Computed values

Formula	Symmetry	System	Functional	Cell volume per atom [Å3/atom]
InLiO	Pmmm	at 2.5 GPa	LDA	12.5